Computed values

Formula; Space group; System; experiment; Theory; Result
S1 Se3 Sr4; Pm-3m; -; -; r²SCAN+D3(BJ); electron effective mass m* 0.39 m0
Li2SnN2; P-3m1; (11-20) surface, 6.5 Å film; -; revPBE+D3(BJ); electron affinity (EA) 3.39 eV
SiO2; -; (0001) film, about 7 Å thick, with S for the outermost O; -; HSE06@PBE; electron affinity (EA) 3.78 eV
HfTa; R-3m; (11-20) surface, 7.6 Å film; -; DFT-PBE; electron work function 2.97 eV
C54 TiGe2; -; Hf_Ti center, 8.33% Hf doping; -; DFT-r2SCAN; "a-axis length 5.036 Å; unit-cell edge length b 8.640 Å; lattice parameter c 8.806 Å; average nearest-neighbor distance at the 10-coordinate dopant site 2.828 Å; relative change in mean atomic volume 0.826 %"
Hf1 S1 Se1; P3m1; free-standing 2D crystal, 2L; -; PBE+D3(BJ); ionization potential 5.70 eV
Al1 N1(001) slab; Fm-3m; 10.1 Å thick film; Al1 N1 (P63mc): ionisation energy 9.5 eV (air-exposed epitaxial film, unchanged after sputter and anneal, synchrotron ARUPS); DFT-HSE06; ionization potential 5.58 eV
Cs1 Li1 S1(11-20) slab; P63/mmc; 6.4 Å thick film; -; DFT-r2SCAN; electron affinity (EA) 1.42 eV